1. rhombohedral LuRhH₆ (R3̄m, #166): DFT-PBEsol lowest optical phonon at the zone centre (negative if imaginary) 61.81 cm⁻¹
2. hexagonal HfPtSi (P6̄2m, #189): SevenNet-l3i5 (machine-learned potential) lowest optical phonon at the zone centre (negative if imaginary) 68.92 cm⁻¹
3. trigonal Nb₃ZrBi₂P₂ (P3m1, #156): DFT-PBEsol lowest optical phonon at the zone centre (negative if imaginary) 72.29 cm⁻¹
4. Sc4TaCd5 (P4/mmm): DFT-PBEsol lowest optical phonon at the zone centre (negative if imaginary) 54.89 cm⁻¹
5. cubic Nb₆GaBi (Pm3̄, #200): DFT-PBEsol lowest optical phonon at the zone centre (negative if imaginary) 30.66 cm⁻¹
6. tetragonal Al₇NSb₆ (I4̄m2, #119): PET-OMat-S (machine-learned potential) lowest optical phonon at the zone centre (negative if imaginary) -148.4 cm⁻¹
7. tetragonal LaPO₄ (I4₁/a, #88): MACE-MPA-0 (machine-learned potential) lowest optical phonon at the zone centre (negative if imaginary) 97.71 cm⁻¹
8. triclinic C₁₂H₁₀N₂Te₂ (P1, #1): PET-OMAD-S+D3(BJ) (machine-learned potential) lowest optical phonon at the zone centre (negative if imaginary) 45.82 cm⁻¹